DFT results

When the (010) Al₃AsTe₃ surface (space group Cm) is calculated with DFT (r2SCAN), the non-dissociative H₂ adsorption energy with the r2SCAN functional is -0.06 eV.
When Ag₂HgGeSeS₃ (space group Pmn2₁) is calculated with r2SCAN+rVV10, the net magnetization is 0.00 Bohr magnetons per atom.